First-principles data

At the r²SCAN level, ordered PtGe0.25Si0.75 (space group Pmc2_1) ([010] axis strained by +2%, remaining dimensions unchanged) (remark: doubtful: the average over energy may be far from the value at the Fermi level itself, and can even change the other way) shows a density of states within about 0.4 eV of the Fermi level of 0.248 states/eV per atom.

At the PBEsol level, MnCoS (space group F-43m) shows a density of states within about 0.4 eV of the Fermi level of 0.643 states/eV per atom, a spin polarisation near the Fermi level of 93.38 % and a largest spin moment on one atom of 3.297 μB.

According to revTPSS, Ag11CuSn4 (space group Pmm2) ((001) in-plane biaxial strain of +1.2%) (remark: doubtful: the k-mesh, or the interpolation on it, may be too coarse) has a density of states within about 0.4 eV of the Fermi level of 0.253 states/eV per atom.

According to r²SCAN, TaGeC2 (space group P3m1) has a density of states within about 0.4 eV of the Fermi level of 0.167 states/eV per atom.

According to LDA, Nb7NiSi8 (space group Pm) has a density of states within about 0.4 eV of the Fermi level of 0.487 states/eV per atom.

According to BLYP, Nb2MoVO8 (space group Pm) (-2% [100] uniaxial strain) has a density of states within about 0.4 eV of the Fermi level of 0.531 states/eV per atom, a spin polarisation near the Fermi level of 18.70 % and a largest spin moment on one atom of 1.126 μB.

At the r²SCAN level, HfZrCrN3 (space group P3m1) shows a density of states within about 0.4 eV of the Fermi level of 0.263 states/eV per atom and a largest spin moment on one atom of 2.243 μB.

At the PBEsol level, Nb3AsP2 (space group Cm) (Cm chemical order, 25% hetero-pairs) shows a density of states within about 0.4 eV of the Fermi level of 0.277 states/eV per atom.

Experiment gives MnBi (NiAs type, P63/mmc) an ordered moment of 3.8 μB (powder, for Mn, 293 K, magnetic form factor extrapolated to zero scattering vector, neutron diffraction). At the LAK level, MnBi (space group Cmcm) shows a density of states within about 0.4 eV of the Fermi level of 0.360 states/eV per atom, a spin polarisation near the Fermi level of 2.50 % and a largest spin moment on one atom of 3.867 μB.

According to r²SCAN, Nb3Se4 (space group P63/m) has a density of states within about 0.4 eV of the Fermi level of 0.423 states/eV per atom, a shear modulus (Hill average) of 46.15 GPa, a Young's modulus (Hill average) of 115.3 GPa, an elastic constant C11 of 111.9 GPa, an elastic constant C12 of 37.58 GPa and an elastic constant C13 of 62.36 GPa.

At the PBE level, Ba3TaPb2O9 (space group P4/mmm) (on the lattice of Ba3TaTi2O9) shows a density of states within about 0.4 eV of the Fermi level of 0.066 states/eV per atom.

According to optB88-vdW, NbW3Se6Te2 (space group Pm) (-0.8% [010] uniaxial strain) (remark: doubtful) has a density of states within about 0.4 eV of the Fermi level of 0.280 states/eV per atom.